DFT results

- ordered W₀.₅Mo₀.₅Te₂, free-standing 2D crystal: PBE hole mass (harmonic mean over directions) 0.542 m_e
- Na₂H₃CO₄F (P2₁/m, No. 11), +2% biaxial strain in the (010) plane, other dimensions held: r2SCAN (remark: doubtful) hole mass (harmonic mean over directions) 6.504 m_e
- cubic BaTiO3 (Pm-3m): PBE (remark: doubtful) hole mass (harmonic mean over directions) 1.157 m_e
- α-quartz silicon dioxide: PBE+D4 (remark: doubtful: the differences between the cells may be largely numerical noise or rounding) hole mass (harmonic mean over directions) 3.266 m_e
- ordered Ge₀.₃Si₀.₇ (Imm2, No. 44), +3% biaxial strain in the (001) plane: GFN1-xTB (tight binding) (remark: doubtful: the gap is so narrow that the bands may be inverted) hole mass (harmonic mean over directions) 0.240 m_e
- Ga₅InN₆ (Cm, No. 8), +3% uniaxial strain along [100]: GLLB-SC hole mass (harmonic mean over directions) 0.480 m_e
- Al₃N₆Sc₂Y (C2/m, No. 12), -2% biaxial strain in the (001) plane: PBEsol hole mass (harmonic mean over directions) 0.452 m_e, energy relative to the unstrained cell 13.66 meV/atom, mean in-plane stress, positive in tension -10.69 GPa
- HfO₈SiTi₂ (Pm, No. 6), +3% uniaxial strain along [010]: r2SCAN hole mass (harmonic mean over directions) 1.740 m_e, energy relative to the unstrained cell 10.27 meV/atom, uniaxial stress, positive in tension 10.69 GPa
- Bi₂SeTe₂, free-standing 2D crystal, +1% uniaxial strain in its plane, at right angles to a shortest lattice vector: r2SCAN hole mass (harmonic mean over directions) 0.558 m_e
- ordered Cd₀.₅Zn₀.₅Te (P-4m2, No. 115): LDA hole mass (harmonic mean over directions) 0.112 m_e
- GeHf₂N₄ (Pm, No. 6): mBJ (remark: doubtful) hole mass (harmonic mean over directions) 2.198 m_e
- Ga₆SSe₅, free-standing 2D crystal: GLLB-SC (remark: doubtful) hole mass (harmonic mean over directions) 2.939 m_e